* wurtzite gallium(III) nitride, cadmium atom occupying a gallium lattice site neighboring a zinc atom occupying a gallium lattice site, charge -1, spin 1/2, about C1 symmetry, nucleus: Ga with 4 N at 1.92 to 1.95 Å, 3.54 Å from the atom with the most spin: r²SCAN on HSE06 geometries ⁶⁹Ga quadrupole coupling constant -6.82 MHz, Voronoi spin population of the atom -0.002 electrons
* beta-gallia, gold atom occupying a gallium lattice site, charge +1, spin 1/2, on the Ga site with 6 O at a mean 2.00 Å, about C1 symmetry, nucleus: Ga with 6 O at 1.91 to 2.15 Å, 3.13 Å from the atom with the most spin: DD-PBE0 on HSE06 geometries ⁶⁹Ga quadrupole coupling constant 9.25 MHz, Voronoi spin population of the atom -0.001 electrons